crystal & space group & system & functional & remark & result & experiment \\
\hline
SnAlPd2 & P21/c & ε_[001] = -2.4%, uniaxial & r²SCAN+D3(BJ)-ATM & - & volume per atom 17 Å³/atom & - \\
UNaK2Cl6 & Fm-3m & - & PBEsol+U & - & net spin moment 0.3 μ_B/atom & - \\
CuLi8 & I4/mmm & - & PBEsol & - & ΔEf 0.0 eV atom⁻¹ & - \\
Fe2YGe2 & I4/mmm & with the lattice vectors of YPt2Ge2 & r²SCAN+rVV10 & - & density of electronic states g(E) within roughly 0.2 eV on either side of the Fermi level 0.726 states/eV per atom; near-EF spin polarization -55.55 %; largest local magnetic moment (spin contribution) 2.805 Bohr magnetons & - \\
IrCo5 & P4/mmm & - & PBEsol & - & ΔEf 0.1 eV atom⁻¹ & - \\
In5CaO8 & F-43m & - & MS-B86bl & - & density of electronic states g(E) within roughly 0.4 eV on either side of the Fermi level 0.085 states/eV per atom & - \\
C7H3F2N & P21/m & at 3 GPa & r²SCAN+D3(BJ) & - & computed band-gap energy 3.3 eV & - \\
MnZnF4 & P21212 & - & PBEsol & - & net spin moment 0.8 μ_B/atom & - \\
LaSH & P-6m2 & - & HSE06 & - & computed band-gap energy 2.8 eV & - \\
CuGeP2 & I-42d & - & r2SCAN & - & density 4.432 g cm⁻³; nearest-neighbor distance averaged over all atoms 2.271 Å; lattice parameter a 5.323 Å; c-axis length 10.48 Å; average Cu-site bond length (4 nearest neighbors) 2.249 Å & - \\
GaCuPd2 & P4/mmm & -1.6% (001) biaxial strain & PBEsol & - & volume per atom 13 Å³/atom & - \\
In4GaP4Bi & R3m & - & SOGGA11 & - & volume per atom 27 Å³/atom & - \\
Ni2Pd2PtFe3 & Amm2 & +0.5% (010) biaxial strain & PET-OMat-S (machine-learned potential) & - & strain energy 0.414 meV per atom; avg. in-plane stress (+ = tension) 0.993 GPa & - \\
WHfN2 & P-6 & -0.8% (10-10) biaxial strain & MS1 & - & density of electronic states g(E) within roughly 0.4 eV on either side of the Fermi level 0.155 states/eV per atom & - \\
PbCo4Mn3 & P4/mmm & - & r2SCAN & - & net spin moment 1.8 μ_B/atom & - \\
CoVGe & P4/nmm & - & PBEsol & - & volume per atom 14 Å³/atom & - \\
Ga2Co2Yb & I4/mmm & (001) in-plane biaxial strain of -3%, no out-of-plane cell relaxation & HSE06 & - & density of electronic states g(E) within roughly 0.2 eV on either side of the Fermi level 0.552 states/eV per atom & - \\
ZnCuCoTi & F-43m & - & PBEsol & - & elastic constant C12 156.5 GPa; elastic constant C44 90.85 GPa; largest local magnetic moment (spin contribution) 0.217 Bohr magnetons; Poisson's ratio (Hill) 0.367; longitudinal acoustic velocity (polycrystalline average) 5.458 km/s; polycrystalline transverse sound velocity 2.505 km/s & - \\
SnCaK2O4 & P2/m & - & PBEsol+D3(BJ) & - & computed band-gap energy 2.0 eV & - \\
SnAgZr & P-62m & - & WC & doubtful & density of electronic states g(E) within roughly 0.2 eV on either side of the Fermi level 0.608 states/eV per atom & - \\
Sn2Si5C4Ge3 & R3m & - & TM & - & density of electronic states g(E) within roughly 0.4 eV on either side of the Fermi level 0.188 states/eV per atom & - \\
calcite-type MnCO3 & - & ε_[0001] = +1%, uniaxial & MACE-MPA-0 (machine-learned potential) & - & strain energy 0.342 meV per atom; uniaxial stress σ (positive in tension) 0.991 GPa & - \\
CdK2Ge & Cmcm & - & PBEsol & - & volume per atom 33 Å³/atom & - \\
Bi2PbS4 & Cmcm & - & PBEsol & - & electron effective mass m* 0.19 m_e & - \\
Mn3CrMo4 & P4/mmm & - & PET-OMat-S (machine-learned potential) & - & G_Hill 72.64 GPa; VRH Young's modulus 194.9 GPa; elastic constant C11 294.1 GPa; elastic constant C12 163.6 GPa; elastic constant C13 157.9 GPa; elastic constant C33 299.3 GPa & - \\
SnIr6Hf & Amm2 & - & r2SCAN & - & density of electronic states g(E) within roughly 0.4 eV on either side of the Fermi level 0.715 states/eV per atom; ΔE vs. P4/mmm order 11.70 meV per atom & - \\
Al2Cu2PtRu & Fmm2 & - & HSE06 & - & computed band-gap energy 0.0 eV & - \\
Sc2SrS3O & Cmc21 & - & HSE06 & - & volume per atom 20 Å³/atom & - \\
Sn2Rh & Cmce & ε_[100] = +2%, uniaxial & OFR2 & - & computed band-gap energy 0.0 eV & unstrained Sn2Rh (C16, I4/mcm): band gap = 0 eV (a metal, no gap) \\
SnPbMgTe3 & P3m1 & ε_[0001] = +3%, uniaxial & PBEsol & - & strain energy 3.482 meV per atom; uniaxial stress σ (positive in tension) 1.356 GPa & - \\
PtO2 & - & 2D form & optB88-vdW & - & electron effective mass m* 1.45 m_e & - \\
Ag2Ba & P6/mmm & - & PBEsol & - & Debye temperature (elastic) 169.5 K & - \\